First-principles data

## IrAl2 (space group P6_422)
PBE results
cell volume per atom: 14.4 A^3/atom

## SrMnTeO6 (space group P312)
r²SCAN+U results
cell volume per atom: 13.5 A^3/atom

## RhNbO4 (space group Cmm2)
r2SCAN results
cell volume per atom: 11.2 A^3/atom

## RaMnO2 (space group P2_1/c)
r²SCAN+U results
cell volume per atom: 17.7 A^3/atom

## MnPd2O6 (space group P-31m)
r²SCAN+U results
cell volume per atom: 11.7 A^3/atom

## PuPdSn (space group P-62m)
PBE results
cell volume per atom: 22.8 A^3/atom

## Cs2PdP2 (space group Cmcm)
PBE results
cell volume per atom: 33.1 A^3/atom

## SrCoGe2O6 (space group C2/c)
r²SCAN+U results
cell volume per atom: 12.6 A^3/atom